DFT results

1. dissociation of adsorbed N₂H₄ into 2 adsorbed NH₂ on Ir(111) at a Cl precoverage of 7.8 nm⁻², slab area 1.03 × 10⁻¹⁴ cm² per cell: optB88-vdW//rev-vdW-DF2 (remark: not checked against measurements; the layer rearranges into a higher form than its reference, and a lower one may exist; the search may have missed a lower arrangement of the layer) ΔE_rxn (species adsorbed separately) 0.34 eV
2. CH₃CH₂OH(ads) → CH₂CH₂OH(ads) + H(ads) on Ru(0001) with 2.9 nm⁻² of preadsorbed trimethylenemethane, 1.02 nm² cell, tmm: trimethylenemethane: r2SCAN+rVV10//rev-vdW-DF2 (remark: not checked against measurements) ΔE_rxn (species adsorbed separately) 0.12 eV